DFT results

Formula, Symmetry, Method, Result, expt.
B2MoO6, No. 31, r²SCAN+U, enthalpy of formation -2.27 eV atom⁻¹, -
PdPtSe2(001) surface, No. 84, r2SCAN, surface energy γ 0.79 J m-2, -
NdThCN, P4/nmm, r2SCAN, K0 141 GPa, -
Hf3Sc2(100) surface, No. 63, r2SCAN, work function Φ 3.10 eV, -
Ag2Cr3Os2, No. 139, r2SCAN, net spin moment 1.09 Bohr magnetons per atom, -
Al3Br2Li2NaSb2Te2, No. 26, r²SCAN+rVV10, theoretical density 3.67 g/cm³; decomposition energy (negative if stable) 32 meV per atom; energy of cohesion 3.34 eV atom⁻¹, -
CuGaSiTe4, No. 82, HSE06, average volume per atom 29.8 A^3/atom, -
clinopyroxene magnesium metagermanate, -, r2SCAN, K0 127 GPa, "bulk modulus = 131 GPa (high-clinoenstatite, elastic wave velocity)"